AcCrOsO6 (P312) was studied in r2SCAN+U, where its electrons per atom (filled shells, Cr 3d) equals 4.0, its band centre from the Fermi level (filled shells, Cr 3d) equals -2.81 eV, its electrons per atom (filled shells, Ac 6d) equals 0.9, its band centre from the Fermi level (filled shells, Ac 6d) equals -4.54 eV, its electrons per atom (filled shells, Ac 5f) equals 0.4 and its band centre from the Fermi level (filled shells, Ac 5f) equals -3.92 eV.